{"compound": "amorphous SnO2", "system": "reaction Sn-O + HCl → Sn-Cl + H-O of one molecule with one Sn-O bond, at one 2.05 Å bond picked for a low transition state, with the attacked Sn bonded to 5 O, and the leaving O to 3 Sn at angles of 106° and 126° to the bond", "method": "r2SCAN+rVV10", "remark": "a learned potential made the glass", "calculated gap of the cell at Γ (before the molecule comes) [eV]": 1.26}